MoBr3 + Cl channel of gas-phase MoClBr3 dissociation by ωB97M-V//ωB97X-D3(BJ) (remark: not checked against measurements) -> bond dissociation energy at 0 K 3.34 eV
gas-phase dissociation SeMeCl → SeCl + CH3 by PBE0-D3(BJ)//ωB97X-D3(BJ) (remark: not checked against measurements) -> bond dissociation energy at 0 K 2.58 eV
the gas-phase dissociation GeMe → Ge + CH3 by B2GP-PLYP-D3(BJ)//ωB97X-D3(BJ) (remark: not checked against measurements; an atom's spin-orbit lowering may be too small) -> bond dissociation energy at 0 K 2.56 eV
gas-phase dissociation SiMe2(NH2)2 → SiMe2(NH2) + NH2 by CCSD(T)//ωB97X-D3(BJ) (remark: not checked against measurements) -> bond dissociation energy at 0 K 4.69 eV
gas-phase dissociation n-C4H10 → nPr + CH3, parent molecule: butane by B2GP-PLYP-D3(BJ)//ωB97X-D3(BJ) (remark: not checked against measurements) -> bond dissociation energy at 0 K 3.65 eV
MoHF4 + H channel of gas-phase MoH2F4 dissociation by r2SCAN-D4//ωB97X-D3(BJ) (remark: not checked against measurements) -> bond dissociation energy at 0 K 1.71 eV
TeOBr + O channel of gas-phase TeO2Br dissociation by PBE0-D3(BJ)//ωB97X-D3(BJ) (remark: not checked against measurements) -> bond dissociation energy at 0 K 2.37 eV
reaction WCl2(OH)(g) → WCl2(g) + OH(g) by CCSD(T)//ωB97X-D3(BJ) (remark: not checked against measurements; a ground state's spin is unsure) -> bond dissociation energy at 0 K 4.81 eV